{"compound": "Mg₃PdAl₃Si₂", "space_group": "P6̄2m", "method": "r2SCAN", "wavelength (dip in reflectance) [nm]": 520, "reflectance (dip in reflectance) [%]": 52}
{"compound": "Ca₃Ge₅", "space_group": "Cmcm", "method": "r2SCAN", "wavelength (dip in reflectance) [nm]": 660, "reflectance (dip in reflectance) [%]": 48}
{"compound": "GeV₄Se₄S₄", "space_group": "F4̄3m", "method": "r2SCAN", "wavelength (dip in reflectance) [nm]": 630, "reflectance (dip in reflectance) [%]": 25}
{"compound": "Ca₂Cu₄GaSn₃", "space_group": "P4̄m2", "method": "r2SCAN", "wavelength (dip in reflectance) [nm]": 480, "reflectance (dip in reflectance) [%]": 39}
{"compound": "BaPtAuIn", "space_group": "R3m", "method": "r2SCAN", "wavelength (dip in reflectance) [nm]": 420, "reflectance (dip in reflectance) [%]": 37}
{"compound": "ZrRhCuSn", "space_group": "F4̄3m", "method": "r2SCAN", "wavelength (dip in reflectance) [nm]": 410, "reflectance (dip in reflectance) [%]": 42}
{"compound": "ScPtSi₂", "space_group": "Cmcm", "method": "r2SCAN", "wavelength (dip in reflectance) [nm]": 480, "reflectance (dip in reflectance) [%]": 44}
{"compound": "Sr₂PtCuGa₄", "space_group": "Amm2", "method": "r2SCAN", "wavelength (dip in reflectance) [nm]": 490, "reflectance (dip in reflectance) [%]": 43}
{"compound": "CsTi₃Bi₅", "space_group": "P6/mmm", "method": "r2SCAN+rVV10", "wavelength (dip in reflectance) [nm]": 430, "reflectance (dip in reflectance) [%]": 36}
{"compound": "ZrGa₃", "space_group": "Pm3̄m", "method": "r2SCAN", "wavelength (dip in reflectance) [nm]": 530, "reflectance (dip in reflectance) [%]": 54}
{"compound": "ScZnAl₂", "space_group": "P4/mmm", "method": "r2SCAN", "wavelength (dip in reflectance) [nm]": 700, "reflectance (dip in reflectance) [%]": 51}
{"compound": "LaMg4Ge2", "space_group": "P42/mnm", "method": "r2SCAN", "wavelength (dip in reflectance) [nm]": 480, "reflectance (dip in reflectance) [%]": 51}
{"compound": "SnNb3O6", "space_group": "P63/mcm", "method": "r2SCAN", "wavelength (dip in reflectance) [nm]": 410, "reflectance (dip in reflectance) [%]": 28}
{"compound": "LaZn₃Si₂", "space_group": "C2/m", "method": "r2SCAN", "wavelength (dip in reflectance) [nm]": 480, "reflectance (dip in reflectance) [%]": 53}
{"compound": "Y₃RhIrPtZn₃", "space_group": "P6̄", "method": "r2SCAN", "wavelength (dip in reflectance) [nm]": 420, "reflectance (dip in reflectance) [%]": 50}
{"compound": "NiPtZn₃Sn₂", "space_group": "P6₃/mmc", "method": "r2SCAN", "wavelength (dip in reflectance) [nm]": 620, "reflectance (dip in reflectance) [%]": 53}
{"compound": "Ba₂ScPt₄Ga₃", "space_group": "P4̄m2", "method": "r2SCAN", "wavelength (dip in reflectance) [nm]": 410, "reflectance (dip in reflectance) [%]": 35}
{"compound": "Tl₂Ni₂O₅", "space_group": "P4/mmm", "method": "r2SCAN+U", "wavelength (dip in reflectance) [nm]": 530, "reflectance (dip in reflectance) [%]": 18}
{"compound": "Co₆AlSi", "space_group": "P4/mmm", "method": "r2SCAN", "wavelength (dip in reflectance) [nm]": 410, "reflectance (dip in reflectance) [%]": 46}
{"compound": "VS₂", "space_group": "P6₃mc", "method": "r2SCAN+rVV10", "wavelength (dip in reflectance) [nm]": 420, "reflectance (dip in reflectance) [%]": 27}
{"compound": "Ni₆Au₂NS", "space_group": "R3̄m", "method": "r2SCAN", "wavelength (dip in reflectance) [nm]": 470, "reflectance (dip in reflectance) [%]": 39}
{"compound": "TiFe2Ir", "space_group": "F-43m", "method": "r2SCAN", "wavelength (dip in reflectance) [nm]": 470, "reflectance (dip in reflectance) [%]": 50}
{"compound": "Ca₆Zn₅Ga", "space_group": "Cmmm", "method": "r2SCAN", "wavelength (dip in reflectance) [nm]": 610, "reflectance (dip in reflectance) [%]": 48}
{"compound": "InTaSe2", "space_group": "P-6m2", "method": "r2SCAN", "wavelength (dip in reflectance) [nm]": 650, "reflectance (dip in reflectance) [%]": 32}